First-principles data

When AgZnNiF$_{6}$ [No. 15] is calculated with r²SCAN+U, the formation energy is -2.1 eV/atom. When Cs$_{2}$CaNb$_{2}$O$_{7}$ [No. 139] is calculated with DFT (r2SCAN), the formation energy is -2.8 eV/atom. We ran r²SCAN+rVV10 on RbNa$_{2}$BS$_{3}$ [No. 59] and found that its formation energy is -1.2 eV/atom. We ran r²SCAN+rVV10 on C$_{8}$H$_{6}$N$_{6}$O$_{5}$ [No. 2] and found that its formation energy is 0.0 eV/atom. We ran r²SCAN+rVV10 on Rb$_{3}$KNa$_{2}$Br$_{6}$ [No. 12] and found that its formation energy is -1.9 eV/atom. When Co$_{2}$Ni$_{8}$Rh [No. 12] is calculated with DFT (r2SCAN), the formation energy is 0.0 eV/atom. We ran DFT (r2SCAN) on Mg$_{5}$Ir$_{2}$AgIn$_{2}$ [No. 127] and found that its formation energy is -0.2 eV/atom. We ran DFT (r2SCAN) on Ca$_{2}$CrN$_{2}$ [No. 12] and found that its formation energy is -0.9 eV/atom. We ran r²SCAN+rVV10 on La$_{3}$Te [No. 62] and found that its formation energy is -0.9 eV/atom. We ran r²SCAN+rVV10 on Ca$_{5}$GeBi$_{2}$ [No. 62] and found that its formation energy is -1.0 eV/atom. We ran r²SCAN+U on BaW$_{4}$O$_{12}$ [No. 229] and found that its formation energy is -2.3 eV/atom. When FeRh$_{2}$ [No. 8] is calculated with DFT (r2SCAN), the formation energy is -0.1 eV/atom. When La$_{2}$CuTe$_{4}$ [No. 11] is calculated with r²SCAN+rVV10, the formation energy is -1.4 eV/atom. When Ag$_{3}$Bi$_{3}$InS$_{8}$ [No. 166] is calculated with DFT (r2SCAN), the formation energy is -0.4 eV/atom. We ran DFT (r2SCAN) on Li4GdBiO6 [C2] and found that its formation energy is -2.1 eV/atom. When BaAgZn3 [Fmm2] is calculated with DFT (r2SCAN), the formation energy is -0.2 eV/atom. When LiZn$_{13}$ [No. 226] is calculated with DFT (r2SCAN), the formation energy is -0.1 eV/atom. We ran DFT (r2SCAN) on Sc$_{8}$Al [No. 139] and found that its formation energy is -0.1 eV/atom. When C$_{14}$H$_{15}$BrN$_{2}$O$_{2}$ [No. 5] is calculated with r²SCAN+rVV10, the formation energy is -0.2 eV/atom. When EuAl [No. 59] is calculated with DFT (r2SCAN), the formation energy is -0.4 eV/atom. We ran DFT (r2SCAN) on LaRu$_{2}$B$_{6}$ [No. 71] and found that its formation energy is -0.5 eV/atom. We ran DFT (r2SCAN) on ScPd$_{2}$Si [No. 63] and found that its formation energy is -0.9 eV/atom. We ran DFT (r2SCAN) on Y$_{2}$Sc$_{2}$Ge$_{2}$N [No. 139] and found that its formation energy is -1.3 eV/atom. When Y$_{2}$Sc$_{2}$BCl$_{5}$ [No. 12] is calculated with DFT (r2SCAN), the formation energy is -1.9 eV/atom. When TiVWCo$_{9}$ [No. 160] is calculated with DFT (r2SCAN), the formation energy is 0.0 eV/atom. We ran DFT (r2SCAN) on Pt$_{3}$Ga$_{2}$Ge [No. 11] and found that its formation energy is -0.6 eV/atom. When RbHg(OCN)$_{3}$ [No. 62] is calculated with DFT (r2SCAN), the formation energy is -0.6 eV/atom. We ran DFT (r2SCAN) on Ti$_{2}$AgSn [No. 123] and found that its formation energy is -0.2 eV/atom. When Ni$_{6}$IrZn [No. 123] is calculated with DFT (r2SCAN), the formation energy is -0.1 eV/atom. We ran DFT (r2SCAN) on Ni$_{5}$ZnGa$_{2}$ [No. 65] and found that its formation energy is -0.3 eV/atom. We ran DFT (r2SCAN) on CeGdPt6 [P4/mmm] and found that its formation energy is -1.0 eV/atom. We ran DFT (r2SCAN) on Rb$_{2}$Ba$_{2}$IrO$_{6}$ [No. 12] and found that its formation energy is -1.8 eV/atom.